DFT results

1. Ru3Ni (space group P-6m2): WC lowest zone-center optical phonon frequency (negative if imaginary) 126.9 cm^-1
2. PbCd2S3 (space group Cmmm): PBEsol formation energy per atom -0.29 eV per atom